Simulation summary

With r²SCAN+U, we obtain for Fe<sub>2</sub>Rb<sub>7</sub>F<sub>11</sub> (C2/m) a heat of formation of -2.79 eV/atom.

With DFT (PBE), we obtain for BiCuCa (P6<sub>3</sub>/mmc) a mean atomic volume of 25.4 Å3/atom.